Computed values

Crystal; Space group; Case; Functional; Result; lab value
C₃Si₂; R3m; biaxial ε_∥ = +1.5%, (0001) plane; GFN1-xTB (tight binding); directionally averaged hole effective mass (harmonic mean) 0.942 m_0; -
Fe₃Pt₂Ni₇; Pmmm; -; EAM (force field); "arithmetic mean of the Voigt and Reuss shear moduli 60.95 GPa; Young's modulus (Voigt–Reuss–Hill average) 164.3 GPa"; -
Ru₂CoCu; Pmm2; -; PBEsol; V/N 12.2 Å³/atom; -
rutile VO₂; P4₂/mnm; biaxial ε_∥ = +2.4%, (001) plane; WC; computed band gap E_g 0.00 eV; unstrained VO2 (monoclinic): band gap = 0.6 eV (semiconducting phase, approximate value)